DFT results

[DFT-r2SCAN] HfAuTlTe3 in P21/m, #11: ΔE_f = -0.62 eV/atom
[DFT-r2SCAN] CdPtGe in F-43m, #216: ΔE_f = -0.24 eV/atom
[r2SCAN+rVV10] InCsF3 in Fm-3m, #225: ΔE_f = -2.77 eV/atom
[vdW-DF3-opt2] MoN2H2 in R3m, #160: ΔE_f = -0.56 eV/atom
[r2SCAN+rVV10] NaCaIBr2 in C2/m: ΔE_f = -1.95 eV/atom
[DFT-r2SCAN] ZnBeSi2O6 in C222: ΔE_f = -2.72 eV/atom
[r2SCAN+rVV10] Ac2Al2I in P63/mmc: ΔE_f = -0.88 eV/atom
[r2SCAN+rVV10] Mn2SbBr in R-3m: ΔE_f = -0.33 eV/atom
[r2SCAN+rVV10] Na3SeF in Pm-3m, #221: ΔE_f = -1.94 eV/atom
[DFT-PBEsol] SrPaN2 in P63/mmc: ΔE_f = -1.44 eV/atom
[r2SCAN+rVV10] MgSbO4B in Pnma, #62: ΔE_f = -2.36 eV/atom
[DFT-HSE06] SrTl2O2 in R-3m, #166: ΔE_f = -1.42 eV/atom
[DFT-PBE] MnPt2 in Immm: ΔE_f = -0.32 eV/atom
[r2SCAN+rVV10] KBS2 (potassium metathioborate) in R-3c, #167: ΔE_f = -1.01 eV/atom
[DFT-r2SCAN] YB6 in P4/mmm: ΔE_f = -0.46 eV/atom
[DFT-r2SCAN] NaSi2BO6 in I41/a: ΔE_f = -2.78 eV/atom
[r2SCAN+rVV10] NaGeBr3 in R3c: ΔE_f = -1.04 eV/atom
[r2SCAN+rVV10] SrPdN in P42/mmc: ΔE_f = -0.62 eV/atom
[DFT-r2SCAN] Mo2NbTi in Fm-3m, #225: ΔE_f = -0.08 eV/atom
[DFT (LDA)] ZnLi3 in P-3m1, #164: ΔE_f = -0.04 eV/atom
[r2SCAN+rVV10] Tl4HfSe4 in C2/m: ΔE_f = -0.84 eV/atom
[DFT-r2SCAN] AlCu2 in I4/mmm, #139: ΔE_f = -0.22 eV/atom; vs measured: AlCu2 (γ): formation enthalpy = -68.9 kJ/mol
[r2SCAN+rVV10] BaLiP in P63/mmc, #194: ΔE_f = -1.11 eV/atom
[r2SCAN+rVV10] Sn2CsF5 in Imm2, #44: ΔE_f = -2.61 eV/atom
[r2SCAN+D4] WO2Br2 in Cc: ΔE_f = -1.57 eV/atom; vs measured: WO2Br2 (phase not stated): formation enthalpy = -170.3 kcal/mol (298 K)
[DFT-r2SCAN] ZnP2 (zinc diphosphide) in Pna21, #33: ΔE_f = -0.33 eV/atom; vs measured: ZnP2 (tetragonal, P41212): formation enthalpy = -101.7 kJ/mol, or -0.3513 eV/atom (298 K)
[DFT-r2SCAN] Sn2Cu2Sr in C2/m, #12: ΔE_f = -0.38 eV/atom
[DFT-r2SCAN] CuMn2InS4 in Pm: ΔE_f = -0.85 eV/atom
[DFT-r2SCAN] IrLi2H2 in I4/mmm, #139: ΔE_f = -0.35 eV/atom
[DFT-r2SCAN] RbBr2F in P4/mmm: ΔE_f = -1.47 eV/atom
[DFT-r2SCAN] FeNb2B2 in P4/mbm, #127: ΔE_f = -0.66 eV/atom
[DFT-PBEsol] PbSmO4B in Amm2, #38: ΔE_f = -2.46 eV/atom